At the DFT-r2SCAN level, tetragonal ZrTiAs [I4/mmm] shows a cell volume per atom of 18 A^3/atom.

According to GW (G₀W₀@r2SCAN), CdZn3Te4 [R3m] (+4.5% uniaxial strain along [11-20], other dimensions held) has a calculated min. direct gap of 1.887 eV.

According to DFT-r2SCAN, tetragonal Hf₂Sn [I4/mmm] has a cell volume per atom of 22 A^3/atom.

At the DFT-HSE06 level, orthorhombic ReOs [Pmma] shows an electronic DOS in a window of about ±0.4 eV centered on the Fermi energy of 0.523 states/eV per atom.

According to DFT-PBEsol, cubic Rh₂CuAl [Fm3̄m] has an electronic DOS in a window of about ±0.2 eV centered on the Fermi energy of 0.999 states/eV per atom and an average Fermi velocity of 3.409 10⁵ m/s.

According to DFT-HSE06, W2MoSnC4 [P3m1] has a calculated band gap of 0.0 eV.

According to DFT-PBEsol, orthorhombic TiPt₅ [Cmmm] has a cell volume per atom of 15 A^3/atom.

At the DFT-r2SCAN level, Si3Ge2Sn [P3m1] (-2.4% uniaxial strain along [0001]) shows a cell volume per atom of 23 A^3/atom.

According to DFT-r2SCAN, tetragonal PtPd₃ [I4/mmm] has an electronic DOS in a window of about ±0.2 eV centered on the Fermi energy of 1.965 states/eV per atom, an average Fermi velocity of 2.655 10⁵ m/s, an intraband plasma frequency ω_p (isotropic average) of 6.759 eV, an ab-plane unscreened plasma frequency of 6.921 eV, an ω_p ∥ c of 6.423 eV and a ⟨ρλ⟩ (orientational average) of 4.660 10⁻¹⁶ Ω m².

At the Stillinger-Weber (force field) level, orthorhombic Cd₂HgZnSe₃S [Pmm2] shows a shear modulus (VRH average) of 29.85 GPa, a Young's modulus E in the Hill approximation of 76.98 GPa, a highest phonon frequency at q = 0 for the cell used in the calculation of 418.6 cm⁻¹, a mixing energy relative to Cd₂HgZnSe₄ and Cd₂HgZnS₄ in the Pmm2 structure of 4.171 meV per atom, a Poisson's ratio ν_H in the Hill approximation of 0.289 and a longitudinal acoustic velocity (polycrystalline average) of 4.050 km s⁻¹.

According to r2SCAN+SOC, orthorhombic FrK₃F₄ [Cmmm] has a cell volume per atom of 22 A^3/atom.

At the HSE03 level, hexagonal Fe₃GaSi₂ [P6/mmm] (+1.6% biaxial strain in the (0001) plane) shows a cell volume per atom of 15 A^3/atom.

According to DFT-PBEsol, MnPtNi4 [Cmmm] has an electronic DOS in a window of about ±0.2 eV centered on the Fermi energy of 1.038 states/eV per atom, a near-E_F spin polarization of -32.17 %, a shear modulus (VRH average) of 105.2 GPa, a Young's modulus E in the Hill approximation of 271.9 GPa, a maximum local spin moment of 3.270 Bohr magnetons and a Poisson's ratio ν_H in the Hill approximation of 0.293.

According to SG4, orthorhombic Ti₅Te [Cmmm] (remark: without LO-TO splitting) has an ω_max(Γ) of 273 cm⁻¹.

At the DFT (LDA) level, tetragonal LiAgAl₂S₄ [I4̄] shows a formation energy of -1.1 eV/atom.

According to DFT-r2SCAN, tetragonal AgCu₂AuSn₂ [I4mm] (remark: doubtful: two programs disagree under PBEsol) has a distance from silver to the furthest atom in its first coordination sphere of 3.307 angstrom.